DFT results

formula & space group & functional & remark & result \\
\hline
Pnnm PtGe2(101) on Im-3m W(100) & - & r2SCAN+rVV10 & - & work of separation per unit area 4.19 J m⁻²; shortest interfacial contact distance 2.58 Å; V_CPD 0.0836 eV \\
InN(10-10) with a GdTaO4(001) overlayer & - & r2SCAN+rVV10 with HSE06 band edges & 4f levels left out & ΔE_v (GdTaO4 relative to InN) -2.10 eV; ΔE_c (GdTaO4 relative to InN) 2.82 eV \\
Ga2Se3(010) covered by Ag(100) & - & r2SCAN+rVV10 & this method failed a lab check: work of separation & work of separation per unit area 0.990 J m⁻² \\
interface between Ir and ZnTe(001) & - & r2SCAN with HSE06 band edges & this method failed a lab check: a barrier's change between two contacts on one III–V crystal; this method failed a lab check: a barrier's change between two nitrides or other such compounds on Si or Ge & n-type Schottky barrier 1.52 eV; p-type Schottky barrier 0.438 eV \\
AlNiGe & F-43m & DFT-r2SCAN & - & K_0 137 GPa \\
CaF2(110) covered by CaNb2O6(010), lattice match 2 & - & r2SCAN+rVV10 & - & work of separation per unit area 0.970 J m⁻²; shortest interfacial contact distance 2.08 Å; interfacial dipole energy 2.47 eV \\
Si(100) with a KYS2(10-11) overlayer, lattice match 3 & - & r2SCAN+rVV10 with HSE06 band edges & - & ΔE_v (KYS2 relative to Si) -1.81 eV; ΔE_c (KYS2 relative to Si) 0.327 eV \\
TmOI(001) with a CdZnTe2(001) [zincblende (100)] overlayer & - & r2SCAN+rVV10 with HSE06 band edges & 4f levels left out & ΔE_v (CdZnTe2 relative to TmOI) 1.59 eV; ΔE_c (CdZnTe2 relative to TmOI) -0.894 eV \\